DFT results

PBEsol gives rhombohedral ordered KCl0.75Br0.25 [R-3m] (+3% biaxial strain in the (0001) plane) a directionally averaged hole effective mass (harmonic mean) of 2.363 m₀, a strain energy of 4.178 meV/atom and an average in-plane stress (tensile positive) of 0.688 GPa.
PBE predicts that cubic KLaTi2O6 [Fm-3m] (on the lattice of KLaHf2O6) (remark: doubtful) has a directionally averaged hole effective mass (harmonic mean) of 1.427 m₀.
r²SCAN predicts that orthorhombic LiBiI4 [Imma] (+1% biaxial strain in the (001) plane, other dimensions held) has a directionally averaged hole effective mass (harmonic mean) of 0.826 m₀, a strain energy of 0.519 meV/atom and an average in-plane stress (tensile positive) of 0.258 GPa.
PBE predicts that trigonal ordered Cd0.5Zn0.5Te [P3m1] (+1.5% biaxial strain in the (0001) plane, other dimensions held) has a directionally averaged hole effective mass (harmonic mean) of 0.156 m₀, a strain energy of 3.403 meV/atom and an average in-plane stress (tensile positive) of 1.223 GPa.
optB88-vdW gives monoclinic PbGe3S4 [Pm] (on the lattice of PbGe3Se4) a directionally averaged hole effective mass (harmonic mean) of 1.487 m₀.
PBE+D2 gives cubic ordered Sc0.75In0.25N [Pm-3m] (-2.4% biaxial strain in the (001) plane) a directionally averaged hole effective mass (harmonic mean) of 0.528 m₀.
PBE predicts that YLuSi2O7 [C2] (+1.6% biaxial strain in the (001) plane) (remark: doubtful) has a directionally averaged hole effective mass (harmonic mean) of 2.362 m₀.
vdW-DF2 gives Ga2Al2SnO8 [C2/m] a directionally averaged hole effective mass (harmonic mean) of 3.056 m₀.
rev-vdW-DF2 predicts that monoclinic Ge4SSe2Te [Pm] (-2% uniaxial strain along [010]) has a directionally averaged hole effective mass (harmonic mean) of 0.760 m₀, a strain energy of 1.634 meV/atom and a stress along the uniaxial loading direction (positive for tension) of -1.063 GPa.
PBEsol predicts that tetragonal Hf2ZrSnO8 [P-4m2] (remark: doubtful) has a directionally averaged hole effective mass (harmonic mean) of 1.652 m₀.
r2SCAN+rVV10 gives Bi2FeAlO6 [Pmm2] (-1% biaxial strain in the (001) plane) (remark: not the ground state; doubtful) a directionally averaged hole effective mass (harmonic mean) of 3.185 m₀.
r²SCAN predicts that monoclinic Zn2As2O7 [C2/m] (+2% uniaxial strain along [010]) has a directionally averaged hole effective mass (harmonic mean) of 1.645 m₀, a strain energy of 1.449 meV/atom and a stress along the uniaxial loading direction (positive for tension) of 1.960 GPa.